Simulation summary

Crystal; Symmetry; Case; observed; Functional; Remark; Elastic Debye temperature [K]
Cs3Cl2Br; Immm; -; -; PBEsol; -; 126.8
AlGa2NAs2; Imm2; -; -; PBEsol; doubtful; 392.8
In4BSb5; Cm; -; -; PET-OMat-S (machine-learned potential); -; 208.5
YMg2CSb; P4/mmm; -; -; PBEsol; -; 456.1
Ga2InAs3; Imm2; -; -; PBE; doubtful; 284.1
GaInSb2; Cm; P1-type ordering; -; PBEsol; doubtful; 213.7
InGa2P3; I-4m2; -; -; PBEsol; -; 373.7
L12 PtNi3; Pm-3m; -; -; PBE; -; 387.7
ZnPbSSe; R3m; -; -; PBE; -; 175.7
ScIn3N4; P3m1; -; -; PBEsol; -; 390.6
NbHfO4; Cmmm; -; -; SevenNet-0 (machine-learned potential); -; 416.0
HgZnS2; P-4m2; -; -; PBE; -; 199.5
zirconium orthogermanate; P4/nbm; -; -; PBEsol; -; 548.4
cadmium gallium oxide; I-4; -; -; r2SCAN; -; 316.5
Ga4P2AsSb; Pmm2; -; -; GFN1-xTB (tight binding); -; 300.3
GeSn5N8; Pm; -; -; PBE; -; 327.9
In3P2As; Imm2; -; -; PET-MAD-S 1.6 (machine-learned potential); -; 262.5
Ga2AlSb3; P3m1; -; -; PBEsol; -; 263.2
PbGeMoO6; P312; -; -; PBE; -; 332.9
Al2NiCo; Cmmm; -; -; PBEsol; -; 520.9
InAl2Y3N6; P31m; -; -; PBEsol; -; 409.7
rock salt tantalum(III) nitride; -; -; -; PBE; -; 418.1
copper; Fm-3m; -; Debye temperature 315 K (3-layer polytype, calorimetric, Debye curve fitted where Cm = half of 3R); PBE; -; 348.9
InAlO3; R-3; -; -; PBEsol; -; 592.4